Computed values

* Cu3In2 [P-3m1], neutral Cu vacancy (11-fold site), 45-atom cell, Cu-rich: r²SCAN+D3(BJ)-ATM+SOC formation enthalpy 0.34 eV
* Ni4HfP2 [P4_2/mnm], (001) surface, 7.1 Å film: r²SCAN+rVV10 E_vac − EF 4.68 eV
* Sc2Zn2O5 [R3m], neutral O vacancy (site 1 of 5), 36-atom cell, from the pure elements: DFT (r2SCAN) formation enthalpy 6.29 eV
* TiGeO4 [I-4m2], (100) surface, 7.4 Å film: hybrid DFT (HSE06) average nearest-neighbor distance 1.818 angstrom, height difference between the highest and lowest nuclei in the film 5.804 angstrom, shortest nearest-neighbor distance 1.766 angstrom
* Al3Mn4Ta [P4/mmm], (110) surface, 4.2 Å film: hybrid DFT (HSE06) largest single-site spin moment (m_max) 4.156 μ_B
* Ba2NiB2O6 [C2/m], (100) surface, 12.3 Å film: AM05 (remark: doubtful: it includes the strain energy of another functional's geometry) specific surface energy 0.71 J/m²
* RaPo3 [P4/mbm]: DFT-PBEsol formation enthalpy -0.74 eV atom⁻¹
* LiNbO3-type ReLiO3, (11-20) surface, 7.6 Å film: r²SCAN+rVV10 (remark: doubtful: it includes the strain energy of another functional's geometry) specific surface energy 1.49 J/m²
* ordered Cd0.5Hg0.5S0.5Se0.5 [P3m1], (11-20) surface, 4.2 Å film: DFT (LDA) electron affinity χ 4.01 eV
* AgLaBaS3 [P2_1/m], (010) surface, 8.5 Å film: HISS+SOC theoretical minimum direct band gap 3.241 eV
* Al2CuNiCo [P3m1], neutral Cu vacancy, 30-atom cell: DFT-PBEsol near-Fermi-level density of states (DOS, window half-width ≈ 0.4 eV) 0.623 states/eV per atom
* BiZnSrH [P3m1]: DFT (LDA) (remark: doubtful: it includes the strain energy of another functional's geometry) formation enthalpy -0.58 eV atom⁻¹
* ordered Cs2S0.5Se0.5 [R-3m]: DFT (r2SCAN) cell parameter a 5.868 angstrom, length of lattice vector c 28.77 angstrom
* Sn2Ca7GeN2 [Cmmm], neutral Ca vacancy (site 3 of 4), 24-atom cell: hybrid DFT (HSE06) near-Fermi-level density of states (DOS, window half-width ≈ 0.4 eV) 0.309 states/eV per atom
* InAsF6 [R-3], (11-20) surface, 3.8 Å film: r²SCAN+SOC electron affinity χ 3.27 eV
* cerium disilicide [I4_1/amd], (110) surface, 7.1 Å film: r²SCAN+SOC E_vac − EF 3.71 eV